First-principles data

InGaZnO4 (amorphous, low density, 5.53 g/cm³), O atom (bonded to 2 In and 1 Ga; 2.93 Å from the defect) at interstitial H (charge +1; as a hydroxyl; nearest metals In at 2.6 Å, In at 2.6 Å, Ga at 2.8 Å, Zn at 3.1 Å and In at 3.1 Å); LAK on r²SCAN geometries (remark: such values missed their lab check; a learned potential made the glass; includes a lasting rearrangement of the glass); oxygen-17 quadrupolar coupling C_Q 4.48 MHz